Computed values

With HSE06, we obtain for a C-for-N substitution (C_N) in ordered Sc0.125Al0.875N (Cm) (an ordered alloy, on the 4b site with 3 Al + 1 Sc neighbours at a mean 1.91 Å) (remark: the host's gap may be too narrow; not checked against measurements) a (4+/3+) charge transition level above the VBM of 0.51 eV, a (4+/3+) charge transition level below the CBM of 4.87 eV, a (3+/0) charge transition level above the VBM of 0.86 eV, a (3+/0) charge transition level below the CBM of 4.52 eV, a (0/-) charge transition level above the VBM of 2.43 eV and a (0/-) charge transition level below the CBM of 2.95 eV.
Calculations on the gas-phase reaction SiCl3(OPh) → SiCl3 + OPh with r2SCAN-D4//PBE0-D3(BJ) (remark: not checked against measurements) yield a bond dissociation energy at 298 K (as an enthalpy) of 376.3 kJ/mol.